r2SCAN+rVV10 run on (101) face of α-cristobalite (SiO2) bearing 4.9 single silanols (≡Si–OH) per square nanometre, reaction O-InMe2* + MeOH → O-InMe(OMe)* + CH4 (co-reactant's ligand exchange; following O-H* + InMe3 → O-InMe2* + CH4; the grafted In is bonded to one O and one OH of the surface), 1.63 nm² cell finished: highest occupied level of the slab (after the step, with any gaseous product gone, relative to vacuum) = -6.48 eV, lowest unoccupied level of the slab (after the step, with any gaseous product gone, relative to vacuum) = -1.54 eV, change in the cell's outward dipole (after the step, with any gaseous product gone, from the surface before the step) = 0.13 e Å
r2SCAN+rVV10 run on hydroxylated monoclinic HfO2(-111), with 2.3 terminal OH and 2.3 bridging OH per nm², O atom (in C2H6GaO; bonded to H and Ga, and to Hf of the surface) of the adsorbed product of the step O-GaEt2* + H2O → O-GaEt(OH)* + C2H6 (earlier: GaEt3 binds at O-H and loses Et as C2H6), coverage 0.76 per nm² (remark: the product may have lower forms) finished: bond length O-H = 0.96 Å, bond length O-Ga = 1.91 Å, bond length O-Hf (to the surface) = 2.20 Å, height above the adsorbate-free surface's top heavy atom = 0.6 Å